Calculated properties

r²SCAN, harmonic predicts that Ni19Ge12 [C2, #5] has a 1D u_rms(Ge) at 298 K (r2SCAN) of 0.0831 Å.